DFT results

At the r²SCAN+D3(BJ)-ATM level, thortveitite (scandium disilicate) (uniaxial strain ε = +1% along [001]) shows a low-frequency dielectric constant of 9.7. According to r²SCAN, chalcopyrite AgAlSe2 (I-42d) (-2% uniaxial strain along [100]) (remark: without LO-TO splitting) has a highest optical phonon frequency at Γ of 361 cm^-1. According to PBEsol+SOC, FeGe (Pm-3m) (remark: doubtful) has a density of states within about 0.4 eV of the Fermi energy of 0.618 states/eV per atom. At the mBJ level, La$_2$GeMoO$_8$ (I-4) shows a calculated lowest direct band-gap energy E$_{dir}$ of 3.254 eV. At the CHGNet 0.3.0 (machine-learned potential) level, aluminum vanadate (F-43m) ((001)-plane biaxial strain: -2%) shows an E$_{strained}$ − E$_{unstrained}$ of 2.481 meV atom⁻¹ and an average in-plane stress (tensile positive) of -0.947 GPa. Experimentally, BaAl2O4 (P63) has a band gap of 5.8 eV (approximate). At the MVS level, BaAl2O4 (P6322) shows a calculated lowest direct band-gap energy E$_{dir}$ of 5.062 eV. According to rev-vdW-DF2, LiHF (C2/m) has a calculated lowest direct band-gap energy E$_{dir}$ of 7.261 eV. At the r²SCAN level, B6As5N (P31m) shows a directionally averaged hole effective mass (harmonic mean) of 0.326 m0, a largest normal-mode wavenumber at the simulation cell's Brillouin-zone center of 803.7 cm^-1 and an E$_{mix}$ (ref. BN and BAs, both P63mc) of 226.1 meV atom⁻¹.